Task: estimate the DFT (r2SCAN) result for CdGe3S4 [No. 160] (remark: doubtful: it includes the strain energy of another functional's geometry).
Answer: energy of mixing from GeS and CdS in the R3m structure -9.347 meV/atom